Computed values

compound, case, functional, remark, "ΔE_seg for the lowest-energy segregation site, bulk CoSi substitutional reference (negative = attractive) [eV]"
Si substituting for Co at the coincidence interface of B20 CoSi(001) with Ru(0001), "one antisite atom per 0.96 nm², matched at 5:15 surface cells, rotated by 11.6°, Ru strained by 2.5% and -1.4%", DFT-r2SCAN, "not checked against measurements; an idealized interface, with no sites tried inside the Ru; the host has moments that may be an artifact; the interface was relaxed in a higher electronic state", -2.72